r2SCAN+rVV10 predicts that I-adsorbed Nb(110) (θ = 6.5 I/nm², initially adsorbate-free surface) (A = 0.92 nm² per surface cell) (remark: from a provisional projection) has an ICOHP(I-Nb), mean for added I bonded to 3 Nb of -1.97 eV and a mean ICOBI per I–Nb bond, added I with 3 Nb neighbours of 0.36.